When the reaction C4H12NOSi* + H2O → C4H13NOSi + OH* at a full inhibitor layer of bis(dimethylamino)dimethylsilane (bound by SiMe2(NMe2)2 + H* → SiC4H12N* + C2H7N; 1.4 per nm²) on native copper oxide modeled as Cu2O(100) with 5.6 bridging OH nm⁻² (A = 1.43 nm², P = 10 Pa) is calculated with transition-state theory on optB88-vdW//r2SCAN+rVV10 (remark: r2SCAN+rVV10 missed its lab check on layers' densities and losses; the saddle may be that of another motion), the Arrhenius activation energy of the reaction from the adsorbed state (250 °C) is 1.41 eV, the log10 of the rate constant of the reaction from the adsorbed state in s⁻¹ (250 °C) is -0.2, the log10 of the reverse rate constant in s⁻¹ (250 °C) is 12.4 and the log10 of the reaction probability per collision (250 °C) is -11.7. When the first intermediate in the aqueous cleavage of the Si-N bond of Si(NHSiH3)2(NH2)-NHSiH3 (a cluster model of silicon nitride) by HF with H3O⁺ (3 further explicit waters, etchant at 1 mol/L, its parts already together, associative path; at this point: adduct) is calculated with B3LYP-D4/C-PCM, the Si-N distance (bond to the leaving group) is 1.734 Å, the Si-F distance (new bond) is 1.762 Å and the angle between the new bond and the bond to the leaving group is 91 degrees.